1. MoSi2 (I4/mmm), free-standing 1.81 nm thick (110) film, 8 atomic layers, with 5.6 H atoms/nm² adsorbed in an ordered layer on the top face, 300 K, current along [1-10]: PBEsol on rescaled r2SCAN geometries (remark: not checked against measurements) ballistic conductance per unit width at E − E_F = -0.2 eV 7.97 G₀/nm, ballistic conductance per unit width at E − E_F = -0.1 eV 5.85 G₀/nm, ballistic conductance per unit width at E − E_F = +0.1 eV 7.21 G₀/nm, ballistic conductance per unit width at E − E_F = +0.2 eV 7.99 G₀/nm